Q: What does r2SCAN+rVV10 give for C7H13N3 (P-1)?
A: The VB1–VB2 splitting is 0.12 eV.

Task: estimate the r2SCAN meta-GGA result for orthorhombic Na2TlLaF8 (Pmmm).
Answer: VB1–VB2 splitting 0.00 eV

Q: What does r2SCAN meta-GGA give for trigonal YScCF2 (P3m1)?
A: The VB1–VB2 splitting is 0.00 eV.

Task: estimate the r2SCAN+rVV10 result for monoclinic CdH3SI3 (Pm).
Answer: VB1–VB2 splitting 0.00 eV

Q: What does r2SCAN+rVV10 give for monoclinic Na2PrErSe4 (P2/m)?
A: The VB1–VB2 splitting is 0.00 eV.

Task: estimate the r2SCAN meta-GGA result for K4Na2Si6O15 (C2/c).
Answer: VB1–VB2 splitting 0.00 eV

Q: What does r2SCAN meta-GGA give for orthorhombic Rb5ScO4 (Pmmn)?
A: The VB1–VB2 splitting is 0.00 eV.

Q: What does r2SCAN+rVV10 give for trigonal Sr3TeSe2 (P-3m1)?
A: The VB1–VB2 splitting is 0.00 eV.

Task: estimate the r2SCAN meta-GGA result for orthorhombic sodium lithium tetraborate (Fdd2).
Answer: VB1–VB2 splitting 0.00 eV

Q: What does r2SCAN+rVV10 give for orthorhombic CsBa2PaS5 (Immm)?
A: The VB1–VB2 splitting is 0.25 eV.

Q: What does r2SCAN meta-GGA give for rhombohedral YSc2AlS6 (R3)?
A: The VB1–VB2 splitting is 0.00 eV.

Q: What does r2SCAN+rVV10 give for rhombohedral TlErS2 (R-3m)?
A: The VB1–VB2 splitting is 1.02 eV.

Task: estimate the r2SCAN+rVV10 result for monoclinic (H3O)Cl·H2O (P2_1/c).
Answer: VB1–VB2 splitting 0.00 eV

Q: What does r2SCAN meta-GGA give for trigonal BaAlSiH (P3m1)?
A: The VB1–VB2 splitting is 0.02 eV.

Task: estimate the r2SCAN+rVV10 result for Cs2Zn(CO3)2 (R-3m).
Answer: VB1–VB2 splitting 0.23 eV

Q: What does r2SCAN meta-GGA give for monoclinic Cs2Pd(SeO3)2 (C2/m)?
A: The VB1–VB2 splitting is 0.18 eV.

Task: estimate the r2SCAN+rVV10 result for rhombohedral BiSbO3 (R-3).
Answer: VB1–VB2 splitting 0.54 eV

Task: estimate the r2SCAN meta-GGA result for orthorhombic AuP (Imma).
Answer: VB1–VB2 splitting 1.63 eV

Task: estimate the r2SCAN+rVV10 result for triclinic Mg(CH2N5)2·4H2O (P-1).
Answer: VB1–VB2 splitting 0.20 eV

Task: estimate the r2SCAN meta-GGA result for orthorhombic NaTi2N3 (Cmcm).
Answer: VB1–VB2 splitting 0.56 eV

Task: estimate the r2SCAN meta-GGA result for LiNbCoAl (F-43m).
Answer: VB1–VB2 splitting 1.34 eV

Task: estimate the r2SCAN+rVV10 result for trigonal Ag2PtI6 (P-31m).
Answer: VB1–VB2 splitting 0.00 eV

Q: What does r2SCAN meta-GGA give for YAg2ScSe4 (P2/m)?
A: The VB1–VB2 splitting is 0.03 eV.

Q: What does r2SCAN+rVV10 give for orthorhombic Cs2Mg3SiAs4 (C222)?
A: The VB1–VB2 splitting is 0.20 eV.